Simulation summary

compound; system; method; remark; result
O interstitial near the amorphous ZrO2/amorphous Al2O3 interface; 0.2 Å into the amorphous Al2O3 layer from interface #2, charge-0 geometry bonded to 1 Al + 1 O + 2 Zr, charge--2 geometry bonded to 2 Al + 1 Zr; HISS; "one site in one model; the defect moves or rebonds away from this site; not converged with the cell's size; its depth differs with its charge; the same calculation in HSE06 missed its lab check"; transition level above valence band of amorphous ZrO2 (0/-2) 2.51 eV
O interstitial near the amorphous ZrO2/amorphous SiO2 interface; 0.8 Å inside a-ZrO2 from interface 1, coordinated by 2 O (q = +2) or 3 Zr (q = -2); DFT (r2SCAN); "one site in one model; a metastable level in HSE06; the defect moves or rebonds away from this site; not converged with the cell's size; its depth differs with its charge; the same calculation in HSE06 missed its lab check"; "transition level above valence band of amorphous ZrO2 (0/-1) 1.30 eV; transition level above valence band of amorphous ZrO2 (-1/-2) 0.53 eV"